Simulation summary

## cubic Be3CdTe4 in P-43m
HSE06 results
volume: 25.4 Å3/atom

## trigonal RhCu4Al3 in P3m1
WC results
electronic density of states near the Fermi level (within about 0.2 eV): 0.357 states/eV per atom

## monoclinic CsRbH4N2 in Pm, -3% (001) biaxial strain
HSE06 results
theoretical energy gap: 3.33 eV

## tetragonal CuInSn in P4/nmm
WC results
remark: doubtful: it includes the strain energy of another functional's geometry
E_f: -0.03 eV per atom

## Ta2CrCo in Fm-3m
PBEsol results
Θ_D (elastic): 349.8 K

## rhombohedral Hf2CS in R3m
r2SCAN+SOC results
volume: 14.8 Å3/atom

## Hg4SiGe3Te4 in P3m1, -1.5% biaxial strain in the (0001) plane
PET-OMat-S (machine-learned potential) results
volume: 29.5 Å3/atom

## orthorhombic CrWN2 in Pmm2
PBEsol+DMFT results
max. long-lived d moment (PM state): 0.707 μB
instantaneous d-shell moment (maximum over sites): 2.073 μB
mass enhancement factor: 1.543